{"formula": "Al5InN6", "sg": "P3m1", "xc": "PBEsol", "hole effective mass (harmonic mean over directions) [m0]": 0.778}